With r²SCAN with independent particles and HSE06's gap, where absorption reaches 1 per μm, we obtain for K₂Te₃ [Immm] (gap: HSE06, wavelength: 589, thickness: 500) (remark: by direct transitions alone, 0.62 eV above the indirect gap) an absorption onset (α = 1 μm⁻¹) of 1.76 eV.